First-principles data

[DFT-r2SCAN] ScMn2Ga5 (I4/mmm, No. 139), no spin: computed energy band gap = 0.00 eV
[rVV10] C8H6N2O2S4 (P-1, No. 2), at 1.5 GPa: computed energy band gap = 0.87 eV